Calculated properties

In3Ga2AlP6 (Cm), Zn substituting for Ga (site 2 of 2), 1 in 6; DFT-LDA; calculated energy gap between occupied and unoccupied states 0.000 eV
Mo4S3Se3Te2 (P3m1), Sb substituting for Mo (site 2 of 4), 8.33% Sb; DFT-LDA; calculated energy gap between occupied and unoccupied states 0.000 eV
Te-I, substitutional bismuth dopant (BiTe), 11.1% Bi-doped, under +1.6% (0001) epitaxial strain; rev-vdW-DF2; calculated energy gap between occupied and unoccupied states 0.000 eV
ordered WS1.5Te0.5 (P3m1), neutral tungsten vacancy defect (VW) (next to 3 S and 3 Te), supercell of 24 atoms; HSE (remark: doubtful: the step to a band edge, which was taken from another method's bands, may not hold here); calculated energy gap between occupied and unoccupied states 0.000 eV
CdPbSTe (R3m); GGA-PBEsol; calculated energy gap between occupied and unoccupied states 0.177 eV
ordered Mo0.5W0.5S2, neutral tungsten vacancy defect (VW) in a sheet, supercell of 36 atoms; GFN1-xTB (tight binding); calculated energy gap between occupied and unoccupied states 0.572 eV
ordered Sn0.125Ge0.875 (I-42m), neutral tin-on-germanium antisite defect (SnGe) (site 2 of 3), supercell of 32 atoms; HSEsol; calculated energy gap between occupied and unoccupied states 0.071 eV
GeCSi10 (P1); AM05; calculated energy gap between occupied and unoccupied states 0.048 eV
MoHfAs4 (Cm); PW91; calculated energy gap between occupied and unoccupied states 0.064 eV
Hf2ZrSn3N8 (P1), neutral Sn vacancy (site 3 of 3), 28-atom cell; GGA-PBEsol (remark: doubtful); calculated energy gap between occupied and unoccupied states 0.172 eV
In3As2Sb (P3m1), neutral arsenic vacancy defect (VAs) (site 1 of 2), supercell of 24 atoms; GGA-PBEsol; calculated energy gap between occupied and unoccupied states 0.000 eV
wurtzite CdO, indium at the cadmium position (InCd), biaxial ε∥ = -1% on (0001), doping level 1/18; r²SCAN; calculated energy gap between occupied and unoccupied states 0.000 eV